DFT results

At the HSE06 level, Rh4NiAl5 (P4/mmm) (on the lattice of Co4NiAl5) shows a calculated energy band gap of 0.00 eV.

At the PBEsol0 level, triclinic Pb4Cu4TeSSe4 (P-1) (cell parameters taken from Ba4Cu4TeSSe4) shows a calculated energy band gap of 1.13 eV.